Task: estimate the r²SCAN result for a Ga atom (bonded to 4 O; to 5 O without the defect; 3.90 Å from the defect) at an O vacancy holding one H (charge +1; as H on metal; the missing O was bonded to 1 In, 1 Ga and 2 Zn; nearest metals Zn at 1.9 Å, Zn at 2.0 Å, Ga at 2.1 Å, In at 2.4 Å and In at 3.3 Å) in a-InGaZnO (In:Ga:Zn = 2:3:1) (remark: such values missed their lab check; a learned potential made the glass).
Answer: quadrupole coupling C_Q of ⁷¹Ga -5.5 MHz and field-gradient asymmetry η 0.69

Task: estimate the HSE06 result for the Al-Cu pair (AlZn–CuZn) in wurtzite ZnO (charge +1, spin 1/2, about Cs symmetry, nucleus: O with 1 Cu at 1.92 Å and 3 Zn at 1.99 Å, 1.92 Å from the atom with the most spin).
Answer: net p spin on the atom (in its PAW sphere) 0.072 electrons